| crystal | space group | system | functional | remark | result |
|---|---|---|---|---|---|
| SiC7 | P-42m | V_C^0 (site 2 of 3), biaxial ε∥ = -1% on (001), 32 atoms/cell | MS2 | - | calculated gap between filled and empty levels 1.203 eV |
| GeS | - | Sb substituting for Ge in a sheet, 25% Sb | DFT (LDA) | - | calculated gap between filled and empty levels 0.000 eV |
| WMoS4 | P-6m2 | V_W^0, simulation box of 24 atoms | hybrid DFT (HSE06) | - | calculated gap between filled and empty levels 0.110 eV |
| GaSe | - | Ga_Se^0 in a sheet, simulation box of 32 atoms | hybrid DFT (HSE06) | - | calculated gap between filled and empty levels 0.968 eV; net spin moment of the cell 1 μB; largest spin moment on one atom 0.168 μB |
| HfSSe | P3m1 | P_Se (site 1 of 3), 1 of 12 replaced | PBE+D3(BJ) | - | calculated gap between filled and empty levels 0.000 eV |
| Pb2SnSe3 | P2/m | - | DFT (PBEsol) | - | calculated gap between filled and empty levels 0.000 eV |
| TeSe | C2 | Br_Te (site 2 of 2), 5.56% Br doping | DFT (r2SCAN) | - | calculated gap between filled and empty levels 0.000 eV |
| InGaAlAs3 | P3m1 | V_As^0 (next to 3 Al and 1 In), simulation box of 24 atoms | DFT (r2SCAN) | doubtful: the moment doesn't fit the electron count, so bands are partly filled on this k-mesh | calculated gap between filled and empty levels 0.000 eV |
| C | - | N substituting for C in a sheet, 1 in 32 | DFT (PBE) | doubtful: the moment doesn't fit the electron count, so bands are partly filled on this k-mesh | calculated gap between filled and empty levels 0.000 eV |
| NaLiNb2O6 | R3 | N_O (4-fold site), 1 of 24 replaced | r²SCAN0 | - | calculated gap between filled and empty levels 3.157 eV; net spin moment of the cell 1 μB; largest spin moment on one atom 0.655 μB |
| BiSbTe3 | - | In substituting for Bi in a sheet, 1 in 4 | HSE06@PBE | - | calculated gap between filled and empty levels 0.861 eV |
| SnSi5Ge6 | Pmm2 | Sb_Ge (site 4 of 4), 1 of 12 replaced | DFT (PBE) | - | calculated gap between filled and empty levels 0.000 eV |